{"compound": "β-platinum diiodide", "method": "r2SCAN+D4", "conduction-band effective mass [m₀]": 0.81}
{"compound": "ordered Si3I0.5Br0.5", "space_group": "P2/m, monoclinic", "method": "r2SCAN+D4", "conduction-band effective mass [m₀]": 0.37}
{"compound": "Li2ZnGeO4 (lithium zinc germanate)", "space_group": "Pmn2_1, orthorhombic", "method": "r²SCAN", "conduction-band effective mass [m₀]": 0.40}
{"compound": "Li3SnSb3Te7", "space_group": "R3, rhombohedral", "method": "r²SCAN", "conduction-band effective mass [m₀]": 0.23}